formula & space group & case & theory & remark & result \\
\hline
R-Nb2O5 & C2/m & O vacancy, site 4i at 0.15 0 0.51 & hybrid DFT (HSE06) & further charges may be stable & charge-state transition level (+2/+1) referenced to the VBM 3.42 eV; charge-state transition level (+2/+1) under the CBM 0.39 eV \\
cubic Cu3Y3Sb4 & I-43d, cubic & self-trapped hole polaron & DFT (r2SCAN) & no self-trapped carrier was found & trapping energy E_trap 0.00 eV \\
alpha-alumina & R-3c, rhombohedral & zinc substitutional on aluminum complexed with a lanthanum substitutional on aluminum & hybrid DFT (HSE06) & - & total magnetization for charge state q = 0 1 Bohr magnetons; total magnetization for charge state q = -1 0 Bohr magnetons \\
orthorhombic strontium zirconate & Pnma, orthorhombic & chromium substitutional on zirconium & r²SCAN with HSE06 band edges & - & charge-state transition level (+2/+1) referenced to the VBM 1.33 eV; charge-state transition level (+2/+1) under the CBM 3.98 eV; charge-state transition level (+1/0) referenced to the VBM 1.67 eV; charge-state transition level (+1/0) under the CBM 3.64 eV; charge-state transition level (0/−1) referenced to the VBM 2.21 eV; charge-state transition level (0/−1) under the CBM 3.10 eV \\
HfNi3 & R-3m & (0001) surface, ending in Hf over 3 Ni & DFT (r2SCAN) & - & isotropic part of the surface stress tensor (positive for tension) 2.6 N/m \\
hexagonal dihafnium sulfide & P6_3/mmc, hexagonal & (10-10)-oriented surface, terminated by a half-occupied layer of S over Hf & DFT (r2SCAN) & - & isotropic part of the surface stress tensor (positive for tension) 1.0 N/m \\
beta-calcium nitride & - & cobalt substitutional on calcium & r²SCAN with HSE06 band edges & - & full width at half maximum of the emission band at room temperature for hole capture at charge 0 0.42 eV \\
silicon & - & substitutional tin dopant complexed with a substitutional boron dopant & hybrid DFT (HSE06) & - & total magnetization for charge state q = -1 0 Bohr magnetons \\
orthorhombic In2AgSbTe2 & Cmc2_1, orthorhombic & tin substitutional on indium & r²SCAN+rVV10 with HSE06 band edges & - & zero-phonon line (ZPL) for hole capture at q = 0 0.26 eV; reorganisation energy λ for hole capture by a centre of charge 0 0.13 eV; mean phonon energy ħω for hole capture at q = 0 12 meV; lower bound on the Huang–Rhys factor S for hole capture in charge state 0 11.5; classical NMP hole-capture barrier (initial charge state 0) 0.03 eV \\
tetragonal ordered Mg0.25Cd0.75Te & I-42m, tetragonal & cadmium vacancy, 4d site at (0, 0.5, 0.25) & r²SCAN+rVV10 with HSE06 band edges & further charges may be stable & PL FWHM (300 K, electron capture, initial charge -1) 0.33 eV \\
bixbyite indium oxide & - & iron substitutional on indium, 8a site at (0, 0, 0) & r²SCAN with HSE06 band edges & - & charge-state transition level (+2/+1) referenced to the VBM 1.04 eV; charge-state transition level (+2/+1) under the CBM 1.55 eV; charge-state transition level (+1/0) referenced to the VBM 1.30 eV; charge-state transition level (+1/0) under the CBM 1.30 eV \\
Cu2Hg0.5Fe0.5SiS4 & Pmn21 & random alloy & DFT (r2SCAN) & - & mean atomic volume 18.5 Å^3/atom \\
wurtzite-stannite copper zinc germanium sulfide & - & antimony substitutional on germanium & r²SCAN with HSE06 band edges & - & N_unpaired (q = +1) 0.00; N_unpaired (q = 0) 1; N_unpaired (q = -1) 0.00 \\
hexagonal GaScO3 & P6_3cm, hexagonal & (21-30)-oriented surface, terminated by a half-occupied layer of O over 0.5 Ga (out of ScGaO), a half-occupied layer of O, ScGa0.5O2 (out of GaScO3) and GaScO3, from the bulk band edges & DFT (r2SCAN) & - & ionization potential (IP) 6.66 eV \\
Zn4P6ON12 & I-43m & N vacancy & hybrid DFT (HSE06) & further charges may be stable & charge-state transition level (+1/−1) referenced to the VBM 2.98 eV; charge-state transition level (+1/−1) under the CBM 1.65 eV \\
triclinic ScPSe2S2 & P-1, triclinic & (001)-oriented surface, terminated by S over Se, from the bulk band edges & hybrid DFT (HSE06) & - & ionization potential (IP) 6.71 eV \\